{"formula": "amorphous InGaZnO4 (cooled at 3 K/ps)", "case": "Zn atom (with a share of the trapped electrons; neighbours O at 1.95, 1.97 and 2.02 Å; nearest metal Ga at 2.54 Å; 1.49 Å from the defect) at an O vacancy (charge 0; the missing O was bonded to 1 In, 1 Ga and 2 Zn; nearest metals Ga at 1.5 Å, Zn at 1.5 Å, In at 2.2 Å, Zn at 2.5 Å and Zn at 3.6 Å)", "xc": "r2SCAN ΔSCF", "remark": "not checked against measurements; a learned potential made the glass", "core-level Zn 2p binding-energy shift (relative to its element's mean in the defect-free film) [eV]": 0.03}
{"formula": "amorphous In-Ga-Zn-O (In:Ga:Zn = 3:1:1)", "case": "Zn atom (neighbours O at 1.88, 1.90, 2.05 and 2.07 Å; nearest metal Zn at 2.76 Å), non-defective cell, melt-quench realization 2", "xc": "LAK ΔSCF on r2SCAN geometries", "remark": "not checked against measurements; a learned potential made the glass", "core-level Zn 2p binding-energy shift (relative to its element's mean in the defect-free film) [eV]": -0.15}